DFT results

Crystal & Symmetry & System & Functional & Remark & Result \\
\hline
diamond cubic Si & Fd-3m & Pd on Si's site, net spin 0 μB at charge 0 and 1 μB at charge -1 & DD-r2SCAN & the spin is unsure; the carrier changes its orbital on the way; such barriers missed their lab check, and real ones can be far lower & Marcus electron-capture barrier, q = 0 0.04 eV \\
monoclinic HfO2 & - & Na incorporated on the Hf sublattice (Na_Hf), spin magnetic moments of 2 and 1 μB in charge states +1 and 0, respectively & HSE06 & the same atoms are lower as another defect; from an extrapolated curve; such barriers missed their lab check, and real ones can be far lower & Marcus electron-capture barrier, q = +1 2.41 eV \\